Simulation summary

Compound & Space group & Case & Theory & Remark & Result \\
\hline
CuAu-I ordered GaInAs2 & - & Be-on-Ga substitution complexed with the As vacancy, In and Ga in alternate (001) planes (the real alloy is mostly random), charge +2, atom: As with 1 Be at 2.21 Å, 1 Ga at 2.48 Å and 2 In at 2.62 Å, 2.2 Å from the defect & PBEsol ΔSCF on r²SCAN geometries & such values missed their lab check; one k-point can split like atoms by about 0.3 eV & core-level As 3d binding-energy shift (relative to the perfect crystal) 0.19 eV \\
zinc-blende AlAs & F-43m & Te on As's site next to a vacancy of Al, charge -2, atom: As with 3 Al at 2.40 to 2.41 Å, 2.3 Å from the defect & r²SCAN ΔSCF & such values missed their lab check; one k-point can split like atoms by about 0.3 eV & core-level As 3d binding-energy shift (relative to the perfect crystal) -1.48 eV; initial-state part of the As 3d shift (relative to the perfect crystal) -1.44 eV; final-state (screening) part of the As 3d shift (relative to the perfect crystal) -0.04 eV \\
zinc-blende GaAs & - & Si-on-As substitution complexed with a Sn-on-Ga substitution, charge 0, atom: As with 3 Ga at 2.45 to 2.47 Å and 1 Sn at 2.61 Å, 2.6 Å from the defect & r²SCAN ΔSCF & such values missed their lab check; one k-point can split like atoms by about 0.3 eV & core-level As 3d binding-energy shift (relative to the perfect crystal) 0.17 eV; initial-state part of the As 3d shift (relative to the perfect crystal) 0.21 eV; final-state (screening) part of the As 3d shift (relative to the perfect crystal) -0.04 eV \\
Al2O3 on In0.5Ga0.5As(110) & - & As atom (bonded to 1 Si at 2.34 Å, 1 Ga at 2.53 Å and 1 In at 2.72 Å; bonded to the added Si; 0.6 Å into the In0.5Ga0.5As from the interface) at a Ga dangling bond (backed by three As) with Si in place of the Ga (charge +2; 1.4 Å into the In0.5Ga0.5As from the interface) in a stack & r²SCAN ΔSCF on HSE06 geometries & atoms' shifts narrowly missed their lab check; one small model of the interface; the alloy is an ordered stand-in & core-level As 3d binding-energy shift (relative to the mean line inside the In0.5Ga0.5As without the defect) 0.75 eV \\